r2SCAN on r2SCAN+rVV10 geometries run on bare a-HfO2 surface, C atom (bonded to 2 H, O and C) of intact adsorbed EtOH, areal coverage of 0.84 per square nanometer (remark: one small patch, and a learned potential made the glass; at best metastable, as a reacted form is lower) finished: ground-state q_Bader(C) = 0.46 e, Bader charge on core-ionised C, counting the hole's positive charge = -0.60 e, adsorbate Bader electron gain in the core-hole state (overstates charge transfer) = 0.16
r2SCAN on r2SCAN+rVV10 geometries run on clean Co(0001), C atom (in CH3Al; bonded to 3 H and Al) of reacted AlHMe2 (split into CH3Al (on Co), H (on Co) and CH3 (on Co)), areal coverage of 1.19 per square nanometer (remark: other products may be lower; the hole is probably overscreened in this small cell) finished: Bader charge on core-ionised C, counting the hole's positive charge = -1.35 e, adsorbate Bader electron gain in the core-hole state (overstates charge transfer) = 0.85
r2SCAN on r2SCAN+rVV10 geometries run on (101) surface of α-cristobalite SiO2 with a single-silanol density of 4.9 nm⁻², C atom (in C2H6Al; bonded to 2 H, C and Al) of the adsorbed product of the step O-AlEt2* → O-AlHEt* + CH2=CH2 (earlier: AlEt3 monomer binds at O-H and loses Et as C2H6), areal coverage of 0.61 per square nanometer (remark: the product may have lower forms) finished: ground-state q_Bader(C) = -0.62 e, Bader charge on core-ionised C, counting the hole's positive charge = -1.32 e, adsorbate Bader electron gain in the core-hole state (overstates charge transfer) = 0.10
r2SCAN on r2SCAN+rVV10 geometries run on clean Ir(111), C atom (in CH2O; bonded to 2 H and O, and to Ir of the surface) of the adsorbed product of the step OMe* → H2C=O* + H* (earlier: OMe is adsorbed alone), areal coverage of 0.98 per square nanometer (remark: the product may have lower forms) finished: ground-state q_Bader(C) = 0.33 e, Bader charge on core-ionised C, counting the hole's positive charge = -0.54 e, adsorbate Bader electron gain in the core-hole state (overstates charge transfer) = 0.81
r²SCAN run on 4H-SiC, N(C)-O(C) associate, 4H stacking, Q = -1 e, at C positions with 4-fold (1.89 Å) and 4-fold (1.88–1.90 Å) Si coordination finished: Bader charge of one C atom 4.1 Å from the defect center = -2.73 e, Bader charge of one C atom 4.2 Å from the defect center = -2.73 e, Bader charge of one C atom 4.3 Å from the defect center = -2.77 e, Bader charge of one Si atom 4.3 Å from the defect center = 2.75 e, Bader charge of one C atom 4.6 Å from the defect center = -2.75 e
r2SCAN on r2SCAN+rVV10 geometries run on hydroxylated m-ZrO2(-111) slab with 4.5 bridge-bonded OH per nm² of surface, C atom (bonded to H, 2 C and Ru; one of 7 alike) of intact adsorbed Ru(EtCp)2, areal coverage of 0.75 per square nanometer finished: ground-state q_Bader(C) = -0.10 e, Bader charge on core-ionised C, counting the hole's positive charge = -1.20 e, adsorbate Bader electron gain in the core-hole state (overstates charge transfer) = 0.07, peak-to-peak variation of the initial-state carbon 1s shift among like atoms = 0.10 eV
r2SCAN on r2SCAN+rVV10 geometries run on bare W(110), C atom (in C4H12N2Ti; bonded to 3 H and N; one of 4 alike) of the adsorbed product of the step Ti(NMe2)3* → Ti(NMe2)2* + NMe2* (earlier: Ti(NMe2)4 dissociates at its bond to NMe2), coverage 0.88 per nm² (remark: the product may have lower forms) finished: ground-state q_Bader(C) = 0.29 e, Bader charge on core-ionised C, counting the hole's positive charge = -0.81 e, adsorbate Bader electron gain in the core-hole state (overstates charge transfer) = 0.62, peak-to-peak variation of the initial-state carbon 1s shift among like atoms = 0.28 eV
r2SCAN on r2SCAN+rVV10 geometries run on clean β-Si3N4(0001) surface, C atom (in C2H5; bonded to 3 H and C) of reacted C2H6 (split into C2H5 (on Si) and H (on N)), areal coverage of 0.67 per square nanometer (remark: the surface is metastable, as it has a lower form; other products may be lower) finished: ground-state q_Bader(C) = 0.00 e, Bader charge on core-ionised C, counting the hole's positive charge = -1.10 e, adsorbate Bader electron gain in the core-hole state (overstates charge transfer) = 0.15